DFT results

O6 Pt1 Se1 Sr1 (P312, trigonal) was studied in r2SCAN shifted to the HSE06 gap, where its E_onset (direct absorption, α = 1/μm) equals 4.11 eV, its calculated offset of the absorption onset above the band gap equals 0.07 eV, its E_onset (direct absorption, α = 10/μm) equals 4.41 eV, its direct-transition absorption coefficient α(589 nm) equals 0.00 per μm and its ideal solar conversion efficiency of a 0.5 micron thick PV cell without phonon-assisted absorption equals 0.0 %.
I4 Mg1 Sr1 (P2/m, monoclinic) was studied in r2SCAN shifted to the HSE06 gap with spin–orbit coupling, where its E_onset (direct absorption, α = 1/μm) equals 3.91 eV, its calculated offset of the absorption onset above the band gap equals 0.21 eV, its E_onset (direct absorption, α = 10/μm) equals 4.82 eV, its direct-transition absorption coefficient α(589 nm) equals 0.00 per μm and its ideal solar conversion efficiency of a 0.5 micron thick PV cell without phonon-assisted absorption equals 0.2 %.
Within r2SCAN+rVV10 shifted to the HSE06 gap, RbCaScBr6 (P-31c) is found to have an E_onset (direct absorption, α = 1/μm) of 4.92 eV, a calculated offset of the absorption onset above the band gap of 0.00 eV, an E_onset (direct absorption, α = 10/μm) of 4.96 eV, a direct-transition absorption coefficient α(589 nm) of 0.00 per μm and an ideal solar conversion efficiency of a 0.5 micron thick PV cell without phonon-assisted absorption of 0.0 %.
Within r2SCAN shifted to the HSE06 gap, La(SO4)Cl (P21/c) is found to have an E_onset (direct absorption, α = 1/μm) of 6.55 eV, a calculated offset of the absorption onset above the band gap of 0.04 eV, an E_onset (direct absorption, α = 10/μm) of 6.73 eV, a direct-transition absorption coefficient α(589 nm) of 0.00 per μm and an ideal solar conversion efficiency of a 0.5 micron thick PV cell without phonon-assisted absorption of 0.0 %.
Within r2SCAN+rVV10 shifted to the HSE06 gap, C14H16N2O4 (Pc) is found to have an E_onset (direct absorption, α = 1/μm) of 5.00 eV, a calculated offset of the absorption onset above the band gap of 0.71 eV, an E_onset (direct absorption, α = 10/μm) of 5.34 eV, a direct-transition absorption coefficient α(589 nm) of 0.00 per μm and an ideal solar conversion efficiency of a 0.5 micron thick PV cell without phonon-assisted absorption of 0.0 %.
Ba1 K1 P1 S4 (Pnma, orthorhombic) was studied in r2SCAN+rVV10 shifted to the HSE06 gap, where its E_onset (direct absorption, α = 1/μm) equals 3.98 eV, its calculated offset of the absorption onset above the band gap equals 0.68 eV, its E_onset (direct absorption, α = 10/μm) equals 4.71 eV, its direct-transition absorption coefficient α(589 nm) equals 0.00 per μm and its ideal solar conversion efficiency of a 0.5 micron thick PV cell without phonon-assisted absorption equals 0.4 %.
Within r2SCAN+rVV10 shifted to the HSE06 gap, C16H16N2O4S (P21, monoclinic) is found to have an E_onset (direct absorption, α = 1/μm) of 2.89 eV, a calculated offset of the absorption onset above the band gap of 0.16 eV, an E_onset (direct absorption, α = 10/μm) of 2.94 eV, a direct-transition absorption coefficient α(589 nm) of 0.00 per μm and an ideal solar conversion efficiency of a 0.5 micron thick PV cell without phonon-assisted absorption of 5.5 %.
Within r2SCAN+rVV10 shifted to the HSE06 gap, C3H4N2O2 (C2/c, monoclinic) is found to have an E_onset (direct absorption, α = 1/μm) of 5.78 eV, a calculated offset of the absorption onset above the band gap of 0.22 eV, an E_onset (direct absorption, α = 10/μm) of 6.06 eV, a direct-transition absorption coefficient α(589 nm) of 0.00 per μm and an ideal solar conversion efficiency of a 0.5 micron thick PV cell without phonon-assisted absorption of 0.0 %.
Within r2SCAN+rVV10 shifted to the HSE06 gap, P2 S7 Sm1 Tl2 (C2/c, monoclinic) (remark: 4f levels left out) is found to have an E_onset (direct absorption, α = 1/μm) of 3.54 eV, a calculated offset of the absorption onset above the band gap of 0.45 eV, an E_onset (direct absorption, α = 10/μm) of 3.94 eV, a direct-transition absorption coefficient α(589 nm) of 0.00 per μm and an ideal solar conversion efficiency of a 0.5 micron thick PV cell without phonon-assisted absorption of 1.5 %.
Ba3 H2 O5 Sc2 (I4/mmm, tetragonal) was studied in r2SCAN shifted to the HSE06 gap, where its E_onset (direct absorption, α = 1/μm) equals 5.09 eV, its calculated offset of the absorption onset above the band gap equals 0.13 eV, its E_onset (direct absorption, α = 10/μm) equals 5.50 eV, its direct-transition absorption coefficient α(589 nm) equals 0.00 per μm and its ideal solar conversion efficiency of a 0.5 micron thick PV cell without phonon-assisted absorption equals 0.0 %.
Within r2SCAN shifted to the HSE06 gap, NaAgS2O3·H2O (Pc) is found to have an E_onset (direct absorption, α = 1/μm) of 3.41 eV, a calculated offset of the absorption onset above the band gap of 0.12 eV, an E_onset (direct absorption, α = 10/μm) of 5.11 eV, a direct-transition absorption coefficient α(589 nm) of 0.00 per μm and an ideal solar conversion efficiency of a 0.5 micron thick PV cell without phonon-assisted absorption of 1.7 %.
Na1 O4 Rb3 Ti1 (P21/c, monoclinic) was studied in r2SCAN shifted to the HSE06 gap, where its E_onset (direct absorption, α = 1/μm) equals 5.61 eV, its calculated offset of the absorption onset above the band gap equals 0.73 eV, its E_onset (direct absorption, α = 10/μm) equals 6.27 eV, its direct-transition absorption coefficient α(589 nm) equals 0.00 per μm and its ideal solar conversion efficiency of a 0.5 micron thick PV cell without phonon-assisted absorption equals 0.0 %.